{"formula": "low-density non-crystalline InGaZnO4 (mass density 5.53 g/cm³)", "case": "O atom (bonded to 2 In, 1 Ga and 1 Zn at 1.98 to 2.30 Å), no defects, quench #7", "xc": "r²SCAN", "remark": "such values missed their lab check; a learned potential made the glass", "¹⁷O QCC (C_Q) [MHz]": 3.10, "EFG asymmetry parameter η": 0.62}
{"formula": "amorphous phase of In-Ga-Zn-O with 1:3:6 cation stoichiometry", "case": "O atom (bonded to 1 Ga and 2 Zn; 3.85 Å from the defect) at an O vacancy holding one H (charge -1; as H on metal; the missing O was bonded to 1 Ga and 3 Zn; nearest metals Zn at 1.4 Å, Zn at 1.4 Å, Zn at 1.6 Å, Zn at 3.4 Å and Zn at 3.4 Å)", "xc": "HSE06 on r²SCAN geometries", "remark": "such values missed their lab check; a learned potential made the glass; metals trap two of the electrons, and in HSE06 such forms are almost never as stable as charge +1", "¹⁷O QCC (C_Q) [MHz]": 5.75}